Calculated properties

Ag₂In₂Te₃S (C2, No. 5) by GW (G₀W₀@r²SCAN) -> calculated lowest direct bandgap 1.20 eV, calculated electronic band gap E_g with SOC included 1.09 eV, calculated smallest same-k valence-to-conduction gap with SOC 1.09 eV
scheelite-type KTcO4 (I41/a), V on Tc's site, in the growth that favours it most by r²SCAN with HSE06 band edges -> midgap formation energy 2.80 eV